{"compound": "single Ru adatom on diamond(111), with one H on each top C atom", "method": "rev-vdW-DF2", "remark": "the same calculation in r2SCAN+rVV10 missed its lab check on barriers; it has partly or wholly broken a bond of the surface; assumes that the spin changes freely along the path", "activation energy for adatom hopping along the easiest direction [eV]": 0.317}
{"compound": "one Cu adatom on Cu(111) with substitutional W at x = 0.25 in the first atomic layer", "method": "PBEsol", "remark": "not checked against measurements; the added element's arrangement is assumed", "activation energy for adatom hopping along the easiest direction [eV]": 0.091, "exchange diffusion barrier with a surface atom [eV]": 0.461}
{"compound": "Cu monomer on Ta(110) with a quarter of the first-layer atoms replaced by Pd", "method": "r2SCAN+rVV10", "remark": "not checked against measurements; the added element's arrangement is assumed", "activation energy for adatom hopping along the easiest direction [eV]": 0.423}
{"compound": "individual chromium atom adsorbed on Si(111) whose outermost atoms are each terminated by one hydrogen atom", "method": "HSE06//r2SCAN+rVV10", "remark": "the same calculation in r2SCAN+rVV10 missed its lab check on barriers; the program warned about an electronic state; may depend on the cell and k-mesh", "activation energy for adatom hopping along the easiest direction [eV]": 0.110}
{"compound": "single F atom adsorbed on Ru(0001)", "method": "r2SCAN+rVV10", "remark": "this method missed its lab check on barriers; the program warned about an electronic state", "activation energy for adatom hopping along the easiest direction [eV]": 0.093}
{"compound": "a single W adatom on W(110) under 1.5% of biaxial tension", "method": "PBEsol", "remark": "not checked against measurements", "activation energy for adatom hopping along the easiest direction [eV]": 0.982}
{"compound": "a single Mn adatom on Ag(111)", "method": "r2SCAN+rVV10", "remark": "this method missed its lab check on barriers", "activation energy for adatom hopping along the easiest direction [eV]": 0.048}
{"compound": "single Au atom adsorbed on Al(111)", "method": "RPBE", "remark": "the same calculation in r2SCAN+rVV10 missed its lab check on barriers", "activation energy for adatom hopping along the easiest direction [eV]": 0.127, "exchange diffusion barrier with a surface atom [eV]": 0.552}
{"compound": "Mo adatom on Ag(2 ML)/Mo(110), pseudomorphic", "method": "r2SCAN+rVV10", "remark": "not checked against measurements; a lower route may have been missed; the added element's arrangement is assumed", "activation energy for adatom hopping along the easiest direction [eV]": 0.245, "exchange diffusion barrier with a surface atom [eV]": 0.823}
{"compound": "isolated Ru adatom on Rh(111) under 1.5% biaxial compressive strain", "method": "RPBE", "remark": "not checked against measurements", "activation energy for adatom hopping along the easiest direction [eV]": 0.151}
{"compound": "single S atom adsorbed on Pt(111)", "method": "RPBE", "remark": "the same calculation in r2SCAN+rVV10 missed its lab check on barriers", "activation energy for adatom hopping along the easiest direction [eV]": 0.691}
{"compound": "a single Co adatom on Co(0001) with Mg in a quarter of its top layer", "method": "r2SCAN+rVV10", "remark": "not checked against measurements; the added element's arrangement is assumed", "activation energy for adatom hopping along the easiest direction [eV]": 1.019, "exchange diffusion barrier with a surface atom [eV]": 1.410}
{"compound": "isolated Rh adatom on the bare InP(110) surface", "method": "PBEsol", "remark": "the same calculation in r2SCAN+rVV10 missed its lab check on barriers; it lies within the top layers, so is no ordinary adatom", "activation energy for adatom hopping along the easiest direction [eV]": 0.572, "activation energy for adatom hopping in the second easiest direction [eV]": 1.812}
{"compound": "single Cu adatom on bare α-quartz SiO2(0001), closed by siloxane bridges", "method": "rev-vdW-DF2", "remark": "the same calculation in r2SCAN+rVV10 missed its lab check on barriers; the search for paths was incomplete", "activation energy for adatom hopping along the easiest direction [eV]": 0.026}
{"compound": "one Ir adatom on Ir(111) with substitutional Cu at x = 0.25 in the first atomic layer", "method": "RPBE", "remark": "not checked against measurements; the added element's arrangement is assumed", "activation energy for adatom hopping along the easiest direction [eV]": 0.987, "exchange diffusion barrier with a surface atom [eV]": 1.182}
{"compound": "a single Co adatom on monolayer WSe2", "method": "PBEsol", "remark": "the same calculation in r2SCAN+rVV10 missed its lab check on barriers; assumes that the spin changes freely along the path", "activation energy for adatom hopping along the easiest direction [eV]": 1.400}